compound, symmetry, method, remark, effective mass of electrons [mₑ]
HfSn₂GeO₈, No. 35, optPBE-vdW, -, 0.26
In₄SeS₃, No. 6, MS-B86bl, -, 0.16
GaAl₂P₂N, No. 44, mBEEF, -, 0.26
HgGeCl6, R-3, optB88-vdW, -, 0.33
Mg₂Cd₃Se₃Te₂, No. 160, DFT (PBEsol), -, 0.08
AgAsCO, No. 11, DFT-LDA, -, 0.46
Ba₃NiO₄, No. 139, DFT (PBEsol), doubtful, 0.69
PbGaAlSe4, P4/nbm, mTASK, -, 0.19
Ca₂AsF, No. 59, r2SCAN meta-GGA, -, 0.32
RaP₂O₆, No. 162, r2SCAN meta-GGA, -, 0.51
Cd3Zn2Te5, R3m, DFT (PBEsol), -, 0.06
MgHgSn₂As₂P₂, No. 5, r2SCAN meta-GGA, -, 0.05
GePtS₂Se₂, No. 44, r2SCAN meta-GGA, -, 0.39
B₅N₂P₂As, No. 160, HSEsol, -, 0.39
Rb2AsI5, I4mm, DFT-LDA, -, 0.46
GaBrI₂, No. 2, rVV10, -, 0.88
Sc2GaAl2N5, I-4m2, r2SCAN meta-GGA, -, 0.46
Li₂HgSiTe₄, No. 121, DFT (PBEsol), doubtful, 0.12
ZrSn₃S₇Se, No. 156, mTASK, -, 0.67
Ca₄SeSF₄, No. 12, DFT (PBEsol), -, 0.59
Pb₂Zn₂S₃Se, No. 160, HLE16, -, 1.26
AlIn₃Si₂S₂, No. 5, r2SCAN meta-GGA, -, 0.12
Ba₂SeH₂, No. 139, DFT (PBEsol), -, 0.45
Li₂BaZrO₄, No. 121, MGGAC, -, 0.75
PbMg₂CdZn₂Se₆, No. 8, WC, -, 0.27
Ag₂HfBr₅Cl, No. 8, r2SCAN+rVV10, doubtful, 0.94
InScN₂, No. 122, DFT (PBEsol), -, 0.45
Ag₂CdGeS₂Se₂, No. 42, r2SCAN meta-GGA, -, 0.10
MgCdHgS3, Cm, DFT-LDA, -, 0.13
Ag₂PbSiS₂Se₂, No. 5, MGGAC, -, 0.62
SrCaAsI, No. 160, DFT (PBEsol), -, 0.40
Li₂LaYSe₄, No. 10, DFT (PBEsol), doubtful, 0.44